| formula | space group | case | theory | remark | result |
|---|---|---|---|---|---|
| NiAlGe | F-43m | - | r²SCAN | - | D_calc 6.02 g cm⁻³; energy above the convex hull of competing phases 30 meV atom⁻¹; E_coh 4.46 eV per atom; N(EF) 0.33 per eV per atom |
| Ra4Ba2Hf5TiO18 | C2/m | - | r²SCAN | without LO-TO splitting | maximum zone-center phonon frequency (no LO-TO splitting) 774 cm-1 |
| TiPdAs | P-62m | - | r2SCAN+rVV10 | - | magnetization M 0.00 μB/atom |
| Ac3O4 | I-43d | - | r2SCAN+rVV10 | - | V/N 17.0 Å³ per atom |
| Ca2PdV2O8 | P21/c | - | r2SCAN+rVV10 | - | D_calc 3.80 g cm⁻³; energy above the convex hull of competing phases 74 meV atom⁻¹; E_coh 5.79 eV per atom |
| AcAs | Fm-3m | temperature: 600, bands: hse06, carriers: electrons, doping: 19 | perturbation theory (r2SCAN) | - | electronic contribution to the dielectric constant as entered in AMSET 13.9 |
| CoNi8 | I4/mmm | - | r²SCAN | - | V/N 10.5 Å³ per atom |
| MgNi | Fd-3m | - | r²SCAN | the magnetic order is undecided | largest site-resolved magnetic moment 0.23 μ_B; spontaneous magnetization 0.00 T; magnitude of the spin polarization at the Fermi level 0.00 %; FM stabilisation energy against the most favourable competing order 0.0 meV per magnetic atom |
| Ga3AsS3 | P63mc | (10-10) slab | r2SCAN+rVV10 | - | specific surface energy 0.67 J/m² |
| Ra3Sc2IrO9 | P-3m1 | - | HSE06 | - | theoretical direct band gap 1.37 eV |
| ordered Sn0.5Si0.5 | F-43m | temperature: 300 | Boltzmann equation in the hybrid HSE06 | - | directionally averaged HSE06 κL at 300 K 88.1 W m-1 K-1; LTC in the most thermally resistive direction at 300 K from the phonon Boltzmann equation at the HSE06 level 88.12 W m-1 K-1; HSE06 Boltzmann-transport lattice thermal conductivity anisotropy (highest/lowest direction) at 300 K 1.00; avg. phonon linewidth/frequency (300 K, BTE, HSE06) 0.12 %; off-diagonal fraction κOD/κL at 300 K from phonon Boltzmann transport at the HSE06 level 0.32 % |
| ordered GaSb0.75As0.25 | I-42m | gap: own, wavelength: 365, period: 100, width: 30, height: 150 | r2SCAN, with independent particles | - | index of refraction of the film at 365 nm 4.06; k_film(365 nm) 2.02 |